When CaGeTe2 in P4/mmm is calculated with DFT (LDA), the harmonic mean of the directional hole effective masses is 0.131 mₑ.